When the etch step (*Si)Si(OH)3 + H2O(g) + H2O(g) → *SiH + H2O(g) + Si(OH)4(g) (H2O breaking the last Si-Si back bond, with a second H2O as the proton's relay; once the site has reacted with 2 H2O) on H/Si(110) at a coverage of one H on every top-layer Si atom (cell area 1.25 nm²) is calculated with r2SCAN+rVV10, the zero-point energy correction to the co-adsorption energy of the two reactant molecules is 0.20 eV.
We ran r2SCAN+rVV10 on the etch step (*O)SiF3 + HF(g) + NH3(g) → *OH + NH3(g) + SiF4(g) (HF breaking the last Si-O back bond, with NH3 as the proton's relay; once the site has reacted with 2 HF) on a-SiO₂ slab carrying 1.4 free OH per nm² of surface (initial d(Si-F) = 1.56, 1.57, 1.58 Å and d(Si-O) = 1.59 Å at the reacting Si, 1.59 Å bond broken, cell area 1.45 nm²) (remark: one patch of a glass that a learned potential made; one site of one small amorphous model; the surface is metastable, as it has a lower form) and found that its zero-point energy correction to the co-adsorption energy of the two reactant molecules is 0.17 eV and its ΔZPE of reaction (isolated reactants to isolated products) is 0.06 eV.
We ran r2SCAN+rVV10 on the etch step (*N)2(*NH)Si(OH) + H2O(g) + H2O(g) → (*N)2Si(OH)2···*NH2 + H2O(g) (H2O adding across the Si-N back bond (to *NH), with a second H2O as the proton's relay) on amorphous Si₃N₄ surface terminated with 4.3 NH₂ and 4.3 NH per nm² (Si bound before reaction to one O (1.64 Å) and three N (1.71, 1.79 and 1.86 Å), 1.16 nm² in-plane cell) (remark: one patch of a glass that a learned potential made; one site of one small amorphous model; the surface is metastable, as it has a lower form) and found that its zero-point energy correction to the co-adsorption energy of the two reactant molecules is 0.21 eV.